With DFT (PBEsol), we obtain for monoclinic TiTa2NiSi4 (Pm, monoclinic) an E_f of -0.48 eV per atom.